Computed values

TaRu3Co2Al4 (Amm2) by DFT (PBEsol) → lattice constant a 3.033 Å, lattice constant b 4.179 Å, lattice constant c 20.60 Å, density 9.032 g/cm³, mean distance to the nearest neighbour 2.515 Å, shortest distance between two atoms 2.418 Å
VH4O2Cl2 (C2/m), S substituting for Cl, 1 in 10 by DFT (r2SCAN) (remark: not the ground state) → lattice constant a 7.274 Å, lattice constant b 8.690 Å, lattice constant c 3.609 Å, mean distance from the doped site to its 2 nearest neighbours 2.230 Å, change in volume per atom -1.139 %
PtNi3Si5 (P3m1), In-for-Si substitution (In_Si) (site 5 of 5), substitution level 1/20 by DFT (r2SCAN) → lattice constant a 3.788 Å, lattice constant c 9.879 Å, mean distance from the doped site to its 4 nearest neighbours 2.454 Å, change in volume per atom 2.206 %
KCuC2 (P42/mmc), Na-for-K substitution (Na_K), substitution level 1/8 by DFT (r2SCAN) → lattice constant a 4.882 Å, lattice constant c 7.338 Å, mean distance from the doped site to its 8 nearest neighbours 2.919 Å, change in volume per atom -2.981 %
BeZnSe2 (Pmn21) by hybrid DFT (HSE06) → lattice constant a 3.820 Å, lattice constant b 7.694 Å, lattice constant c 5.420 Å, density 4.844 g/cm³, mean distance to the nearest neighbour 2.280 Å, shortest distance between two atoms 2.222 Å
TiTaIr2 (P4/mmm) by DFT (r2SCAN) → lattice constant a 2.915 Å, lattice constant c 7.214 Å
ordered Ta0.5Nb0.5Mo (P4/mmm), W-for-Mo substitution (W_Mo), W doping level: 12.5% by DFT (r2SCAN) → lattice constant a 3.221 Å, lattice constant c 6.433 Å, mean distance from the doped site to its 8 nearest neighbours 2.792 Å, change in volume per atom 0.245 %
As2S5 (C2/c), Se substituting for S (site 2 of 3), 5% Se by r2SCAN+D3(BJ) → lattice constant a 14.27 Å, lattice constant b 8.646 Å, lattice constant c 6.224 Å, mean distance from the doped site to its nearest neighbour 2.134 Å, change in volume per atom 0.825 %
VPt14Zn (P4/mmm) by DFT (r2SCAN) → lattice constant a 5.522 Å, lattice constant c 7.860 Å
LaHfNO2 (I212121), C substituting for N, 1 in 6 by DFT (r2SCAN) → lattice constant a 5.862 Å, lattice constant b 5.904 Å, lattice constant c 8.114 Å, mean distance from the doped site to its 2 nearest neighbours 2.186 Å, change in volume per atom 0.897 %
FeSi-type PtAl, Si-for-Al substitution (Si_Al), substitution level 1/16 by DFT (r2SCAN) → lattice constant a 4.874 Å, mean distance from the doped site to its 7 nearest neighbours 2.565 Å, change in volume per atom -0.225 %
B2 barium selenide by hybrid DFT (HSE06) → lattice constant a 3.966 Å, density 5.758 g/cm³, mean distance to the nearest neighbour 3.435 Å, mean distance from Se to its 8 nearest neighbours 3.435 Å; vs experiment: BaSe (Fm-3m): density = 4.937 g/cm³